Simulation summary

| Formula | Symmetry | Case | Functional | Remark | Net spin on the atom (in its Voronoi cell) [electrons] |
|---|---|---|---|---|---|
| monoclinic hafnium dioxide | P21/c, no. 14 | Mg replacing Hf paired with Ta replacing Hf, charge 0, spin 1/2, about C1 symmetry, nucleus: Hf with 7 O at 2.04 to 2.23 Å, 2.23 Å from the atom with the most spin | PBEsol on HSE06 geometries | this charge is never the stable one | -0.010 |
| 4H-carborundum | - | Cd replacing Si, 4H polytype, charge -1, spin 1/2, on the hexagonal site of Si, about C1 symmetry, nucleus: C with 3 Si at 1.84 to 1.85 Å and 1 Cd at 2.22 Å, with the most spin | r²SCAN on HSE06 geometries | - | 0.421 |